{"formula": "free-standing (-111) slab of monoclinic (P21/c) Hf0.5Zr0.5O2 with 5 cation layers", "case": "Hf/Zr in alternate layers, double-sided adsorption, 4 H2O per side, cell area 44 Å²", "xc": "r²SCAN+rVV10", "remark": "not checked against measurements", "surface stress along the cell's 6.73 Å edge (positive if tensile) [N/m]": 1.20, "surface stress perpendicular to the cell's 6.73 Å edge (positive if tensile) [N/m]": 1.71, "magnitude of the shear surface stress along the cell's 6.73 Å edge [N/m]": 0.09}